Calculated properties

Calculations on GePSc2 (R-3m, No. 166) with r2SCAN yield a maximum ρλ over the transport axes of 56.6 ×10⁻¹⁶ Ω m². Calculations on Ni4P4Y3 (Immm, No. 71) with r2SCAN yield a maximum ρλ over the transport axes of 89.2 ×10⁻¹⁶ Ω m². With r2SCAN, we obtain for Zr2Rh (I4/mmm) a maximum ρλ over the transport axes of 16.7 ×10⁻¹⁶ Ω m². Calculations on B31 manganese phosphide with r2SCAN yield a maximum ρλ over the transport axes of 22.1 ×10⁻¹⁶ Ω m².